First-principles data

We ran r²SCAN with HSE06 band edges on Mg_{La} in LaSeF (P6_3/mmc) (at the allowed chemical potentials that minimize its formation energy) (remark: further charges may be stable) and found that its formation energy ΔEf with the Fermi level at the center of the bandgap is 1.99 eV.

We ran r²SCAN on the La_{Zr}-Sr_{Zr} complex in m-ZrO2 (remark: the host may rearrange around La_Zr–Sr_Zr(0); the host may rearrange around La_Zr–Sr_Zr(-1)) and found that its acceptor ionization energy (0/−1) is 0.23 eV.

We ran r²SCAN on SrAgSF(101) surface (P4/nmm) (terminated by Sr over AgF) and found that its surface energy σ is 0.75 J/m².

We ran r²SCAN on MoBe12(100) surface (I4/mmm) (terminated by Be over Be and 4 Be) and found that its vacuum work function is 5.01 eV.

When O_{Sb} in Ga4Sb3As (P-43m) (at the allowed chemical potentials that minimize its formation energy) is calculated with r²SCAN+rVV10 with HSE06 band edges, the defect formation energy at the valence band maximum (q = +1) is 2.37 eV, the defect formation energy at the valence band maximum (q = 0) is 2.82 eV, the defect formation energy at the valence band maximum (q = -1) is 2.95 eV and the defect formation energy at the valence band maximum (q = -2) is 4.19 eV.

We ran r²SCAN+rVV10 on GeO (Pbcm) and found that its exfoliation energy is 23.0 meV/Å², its E_exf per atom is 63 meV/atom, its ionisation energy of the monolayer is 6.00 eV and its electron affinity (EA) of a single layer is 2.60 eV.

When CuAlTe2(102) surface (I-42d) (terminated by CuAlTe2 over CuAlTe2, from the bulk band edges) is calculated with HSE, the E_vac − E_VBM is 5.39 eV.

We ran r²SCAN with HSE06 band edges on Cr_{Cu} in CuBSe2 (Pna2_1) (remark: further charges may be stable) and found that its zero-phonon line (ZPL) for electron capture at q = +1 is 1.93 eV, its structural relaxation energy after a defect of charge +1 captures an electron is 0.12 eV, its average phonon energy ⟨ħω⟩ for electron trapping at a defect of charge +1 is 34 meV, its lower-bound Huang-Rhys factor for capture of an electron by the defect with charge +1 is 3.6, its classical ΔEb for nonradiative electron capture at charge +1 is 6.72 eV and its free-to-bound emission peak (radiative electron capture, initial q = +1) is 1.81 eV.

We ran r²SCAN+rVV10 with HSE06 band edges on As-site Nd in SiAs4Se8 (F-43m) (optimal growth conditions for forming the defect) and found that its formation energy ΔEf with the Fermi level at the center of the bandgap is 0.71 eV.

We ran r²SCAN on the (10-11) surface of Ti5Ga3 (P63/mcm) (ending in Ti over Ga) and found that its vacuum work function is 3.79 eV.

When wurtz-stannite AgCd2GaSe4(100) surface (terminated by Se over 2 Cd, from the bulk band edges) is calculated with r²SCAN+rVV10, the E_vac − E_VBM is 5.82 eV.

When a randomly mixed alloy of Cu1.25Ag0.75ZnSiS4 (Pc) is calculated with r²SCAN, the mixing enthalpy is 12.0 meV/atom, the Ω (regular solution model) is 0.205 eV per shared site, the density is 4.18 g/cm3 and the relative volume deviation from Vegard's law is -0.1 %.